Calculated properties

At the r2SCAN+D3(BJ) level, a neutral copper-site vacancy in trigonal Mg$_{3}$Y$_{3}$AuCu$_{2}$ (P31m, No. 157) (supercell size: 27 atoms) shows a DOS near E$_{F}$ (about ±0.4 eV) of 0.768 states/eV per atom. According to PBEsol, monoclinic Co$_{4}$Pt$_{4}$NiRh$_{5}$ (Pm, No. 6) has a DOS near E$_{F}$ (about ±0.4 eV) of 1.409 states/eV per atom, a spin polarization P close to the Fermi level of -17.27 %, a largest atomic spin magnetic moment of 1.868 μ_B and an enthalpy of mixing ΔH$_{mix}$ from the R3m end members Co$_{2}$Pt$_{2}$Ni$_{3}$ and Co$_{2}$Pt$_{2}$Rh$_{3}$ of 6.108 meV per atom. According to PBEsol, rhombohedral Zn$_{4}$CuAg$_{3}$ (R$\bar{3}$m, No. 166) has a DOS near E$_{F}$ (about ±0.4 eV) of 0.265 states/eV per atom, a highest phonon frequency at q = 0 for the cell used in the calculation of 227.8 cm-1 and an enthalpy of mixing ΔH$_{mix}$ from the Fd$\bar{3}$m end members ZnAg and ZnCu of 21.27 meV per atom. According to r2SCAN, monoclinic Ag$_{9}$Cu (P2/m, No. 10) has a DOS near E$_{F}$ (about ±0.4 eV) of 0.244 states/eV per atom. At the WC level, Zr substituting for Ta (site 3 of 4) in TaW (P-1) (1 in 16) shows a DOS near E$_{F}$ (about ±0.4 eV) of 0.736 states/eV per atom. At the LAK level, P substituting for S (4-fold site) in Sc3S4 (Cmmm) (6.25% P) shows a DOS near E$_{F}$ (about ±0.4 eV) of 0.240 states/eV per atom. At the r2SCAN level, cubic LaAgZn$_{2}$ (Fm$\bar{3}$m, No. 225) shows a DOS near E$_{F}$ (about ±0.4 eV) of 0.445 states/eV per atom. At the BEEF-vdW level, tetragonal MnPd$_{3}$Al$_{4}$ (P4/mmm, No. 123) shows a DOS near E$_{F}$ (about ±0.4 eV) of 0.486 states/eV per atom, a spin polarization P close to the Fermi level of -34.74 % and a largest atomic spin magnetic moment of 1.437 μ_B. According to BLYP, Zn substituting for Ga in YCu4Ga (Cmmm) (1 in 6) has a DOS near E$_{F}$ (about ±0.4 eV) of 0.482 states/eV per atom. At the HSE06 level, a neutral oxygen interstitial in tetragonal BaZn$_{2}$Si$_{2}$ (I4/mmm, No. 139) (supercell size: 25 atoms) shows a DOS near E$_{F}$ (about ±0.4 eV) of 0.183 states/eV per atom. According to rVV10, neutral interstitial selenium in trigonal Zr$_{2}$SnPtSe$_{8}$ (P3m1, No. 156) (supercell size: 36 atoms) has a DOS near E$_{F}$ (about ±0.4 eV) of 0.185 states/eV per atom. At the HSE06 level, an arsenic-on-nitrogen substitution (site 2 of 3) in monoclinic Hf$_{4}$Zr$_{2}$CN$_{5}$ (C2/m, No. 12) (on 1 of 15 sublattice sites) shows a DOS near E$_{F}$ (about ±0.4 eV) of 0.236 states/eV per atom. At the PBEsol level, Ca substituting for Mg in MgW2O6 (Pmn21) (1 in 4) shows a DOS near E$_{F}$ (about ±0.4 eV) of 0.283 states/eV per atom. According to v2-sregTM, a cadmium-on-gallium substitution in orthorhombic In$_{3}$GaN$_{2}$As$_{2}$ (Amm2, No. 38) (on 1 of 4 sublattice sites) has a DOS near E$_{F}$ (about ±0.4 eV) of 0.197 states/eV per atom. According to SCAN+rVV10, Cr3Co5 (Cmmm) (remark: doubtful) has a DOS near E$_{F}$ (about ±0.4 eV) of 0.930 states/eV per atom, a spin polarization P close to the Fermi level of -2.09 % and a largest atomic spin magnetic moment of 2.696 μ_B. According to LDA, trigonal ZrMoS$_{2}$Te$_{2}$ (P3m1, No. 156) has a DOS near E$_{F}$ (about ±0.4 eV) of 0.452 states/eV per atom. At the GAM level, Pt13Ag3 (Amm2) shows a DOS near E$_{F}$ (about ±0.4 eV) of 1.248 states/eV per atom. According to HSE06, a palladium-on-iron substitution in full-Heusler MnFe$_{2}$Si (on 1 of 16 sublattice sites) has a DOS near E$_{F}$ (about ±0.4 eV) of 0.380 states/eV per atom, a spin polarization P close to the Fermi level of -22.12 %, a net spin magnetization integrated over the cell of 58.77 μ_B and a largest atomic spin magnetic moment of 3.200 μ_B. According to LDA+U, YUO4 (I41/amd) (remark: doubtful) has a DOS near E$_{F}$ (about ±0.4 eV) of 0.034 states/eV per atom and a spin polarization P close to the Fermi level of 97.69 %. According to PBEsol, a neutral ruthenium-site vacancy in tetragonal Sr$_{2}$RuRhGe$_{2}$ (P$\bar{4}$m2, No. 115) (supercell size: 24 atoms) has a DOS near E$_{F}$ (about ±0.4 eV) of 0.587 states/eV per atom. According to HISS, tetragonal MgRuFeP$_{2}$ (I$\bar{4}$m2, No. 119) has a DOS near E$_{F}$ (about ±0.4 eV) of 0.357 states/eV per atom. At the vdW-DF-C09 level, tetragonal PtNiCu$_{2}$ (I4/mmm, No. 139) shows a DOS near E$_{F}$ (about ±0.4 eV) of 1.397 states/eV per atom. At the HSE06 level, neutral zinc on the indium site in cubic ZnIn$_{2}$ (Fm$\bar{3}$m, No. 225) (supercell size: 24 atoms) (remark: doubtful) shows a DOS near E$_{F}$ (about ±0.4 eV) of 0.305 states/eV per atom. According to r2SCAN+rVV10, a platinum-on-chromium substitution (6-fold site) in C14 TiCr$_{2}$ (P6$_{3}$/mmc, No. 194) (on 1 of 24 sublattice sites) has a DOS near E$_{F}$ (about ±0.4 eV) of 0.714 states/eV per atom.